When Au3 Mg2 Rh1 (space group #6) is calculated with DFT (r2SCAN), the volume per atom is 16.7 Å3/atom.